Compound	System	Method	Remark	Result
Mo_Ni substitutional defect at the NiAl(110)/Ru(0001) coincidence-lattice interface	one solute atom per 0.93 nm², matched at 8:15 surface cells, rotated by 30°, Ru strained by -0.2% and -2.2%	DFT (r2SCAN)	not checked against measurements; an idealized interface, with no sites tried inside the Ru; the conductor would break within itself first	free-surface segregation energy from a substitutional site in bulk NiAl (negative if bound) (solute on the Ru fracture surface) 0.36 eV
m-HfO2	Li(i)–In(Hf) pair, charge +1, spin 1/2, about C1 symmetry, nucleus: O with 2 Hf at 2.06 to 2.13 Å, 1 Li at 2.13 Å and 1 In at 2.15 Å, 4.95 Å from the atom with the most spin	hybrid DFT (HSE06)	the sign means little, as η is near 1	quadrupole coupling eQVzz/h of ¹⁷O -2.33 MHz; field-gradient asymmetry η 0.98
acid hydrolysis of the Si–N bond of SiF2-NH in the SiF2NH(SiH2NH)3 ring (silicon nitride cluster model) with H3O⁺ in aqueous solution	3 further explicit waters, etchant at 1 mol/L, associative path	ωB97M-V/SMD//B3LYP-D4	this method missed its lab check; the change with temperature is unreliable; ωB97M-V's Si-N barriers are far below those from measured etch rates	Gibbs energy barrier at 80 °C (largest rise from the reactants or any minimum reached first) 62.7 kJ/mol; log10 of the Eyring rate per bond in s⁻¹ (80 °C, 1 mol/L of etchant) 3.6; Gibbs energy barrier at 160 °C (largest rise from the reactants or any minimum reached first) 76.7 kJ/mol; log10 of the Eyring rate per bond in s⁻¹ (160 °C, 1 mol/L of etchant) 3.7
reaction NiCp(NO)* → Ni(cyclo[CCHCHCHCH])(NO)* + H* on Ni/Si-terminated NiSi(111) precovered with 2.6 Si per nm²	1.16 nm² cell	rev-vdW-DF2	this method missed its lab check on clean surfaces' barriers	energy of the transition state relative to the gas-phase reactant -0.58 eV